Calculated properties

Au2GeS3 in No. 9 / M06-2X / calculated band gap 3.65 eV